First-principles data

Formula & Symmetry & Case & Functional & Result \\
\hline
cesium tetraiodomercurate(II) & P21/m, No. 11 & - & HSE06 & computed bandgap 2.8 eV \\
CaSc4Si3O13 & P63, No. 173 & temperature: 300 & Boltzmann equation in the hybrid HSE06 & HSE06-BTE ⟨κ_l⟩ at 300 K 3.54 W/mK; κ_L along the lowest-κ direction at 300 K (HSE06, BTE) 2.92 W/mK; κ_L anisotropy (max/min) at 300 K from the HSE06 phonon BTE 1.63; average phonon linewidth as a percentage of frequency at 300 K from a BTE calculation at the HSE06 level 2.14 %; HSE06 BTE fraction of phonon thermal conductivity arising from intermode tunneling at 300 K 25.18 % \\